First-principles data

At the r2SCAN level, B2 TaRu in Pm-3m (remark: doubtful: two programs disagree under PBEsol) shows a 193 nm extinction coefficient of 3.303.